1. MgVO2 (space group I41/amd), start: r²SCAN: DFT (r²SCAN) band gap of the r2SCAN run from which G0W0 starts 1.62 eV
2. SrMg2(PO4)2 (space group P-3, #147): AFQMC on cohesion (with the RPA's size correction) cohesive energy by AFQMC 5.56 eV per atom, share of the cohesive energy that comes from correlation 32 %
3. Li2SrS2 (space group P-3m1): DFT-HSE06 calculated band gap 4.21 eV
4. Cs2Zn3TeS3 (space group Cc, #9): DFT-HSE06 calculated band gap 3.64 eV
5. AlB2-type VB2 (space group P6/mmm), no spin: DFT-r2SCAN density 5.18 g/cm³, cohesive energy 6.46 eV/atom, states at Fermi level 0.39 per eV per atom [experiment: VB2 (AlB2 type, P6/mmm): density = 5.1 g/cm³ (X-ray density); VB2 (P6/mmm): cohesive energy = 438.2 kcal/mol (derived from formation enthalpy at 298 K)]
6. CaO2 (calcium peroxide) (space group C2/c, #15): r²SCAN+rVV10 shear modulus 56 GPa, Young's modulus 144 GPa
7. LiNdO2 (lithium neodymium oxide) (space group Pmmn, #59): PBEsol, harmonic lowest optical phonon at Γ (negative if imaginary) by PBEsol 90 cm⁻¹, highest phonon at Γ without the LO shift by PBEsol 587 cm⁻¹, lowest phonon among the waves that double the cell (negative if imaginary) by PBEsol 51 cm⁻¹, most imaginary phonon (negative, or 0 if there is none) by PBEsol 0 cm⁻¹, top of the phonon spectrum by PBEsol 654 cm⁻¹, mean phonon frequency by PBEsol 327 cm⁻¹
8. NbMn2Si2 (niobium manganese silicide) (space group I4/mmm, #139): DFT-r2SCAN density 6.27 g/cm³, cohesive energy 4.82 eV/atom, states at Fermi level 0.332 per eV per atom